diamond-cubic Ge (Fd-3m), Ag on Ge's site, at the measured lattice, charge -2, spin 1/2, about Cs symmetry, nucleus: Ge with 3 Ge at 2.41 to 2.45 Å and 1 Ag at 2.43 Å, 3.95 Å from the atom with the most spin, mean of 2 alike; PBEsol on HSE06 geometries (remark: probably depends on the cell's size; sensitive to the k-mesh; the isotropic part lacks core polarization); isotropic hyperfine coupling A_iso of the ⁷³Ge nucleus -14.8 MHz; ⁷³Ge anisotropic hf coupling A_aniso (A∥ = A_iso + 2A_aniso) -2.10 MHz